DFT results

r2SCAN+rVV10 gives CoCd3In8Sn4As16 in I-4m2, #119 a volume of 27.5 Å^3/atom.